| compound | symmetry | case | method | remark | result |
|---|---|---|---|---|---|
| hafnium zirconium tin sulfide HfZrSn2S8 | - | (100) film, around 12 Å in thickness | optB88-vdW | - | calculated energy gap 0.42 eV |
| Zn4Si3GeO12 | R3, rhombohedral | - | GGA-PBEsol | - | B0 239 GPa |
| Nb6Pd3S16Br2 | P1, triclinic | middle one of the dopant pairs | HSE06+D3(BJ) | doubtful: it includes the strain energy of another functional's geometry | pair interaction energy (negative = attractive) -0.180 eV |
| ScPtGe | Pnma | - | GGA-PBEsol | - | DOS near EF (about ±0.4 eV) 0.431 states/eV per atom |
| MgPbSSe | P-6m2 | (11-20) surface, 8.0 Å film | LDA | doubtful: it includes the strain energy of another functional's geometry | surface energy 0.56 J m-2 |
| Pd12AgSn3 intermetallic | P4/mmm, tetragonal | Bi_Sn defect (site 1 of 2), 1 out of 6 | r²SCAN | - | energy of substitution 0.95 eV |
| HgRbSbSe3 | P2_1/c, monoclinic | (001)-oriented surface, film thickness 12.6 Å | GGA-PBEsol | - | surface energy 0.26 J m-2 |
| potassium calcium bromide K2CaBr4 | C2/m, monoclinic | - | GGA-PBEsol | - | min. optical phonon freq. at Γ (imag. as negative) 46.06 cm⁻¹ |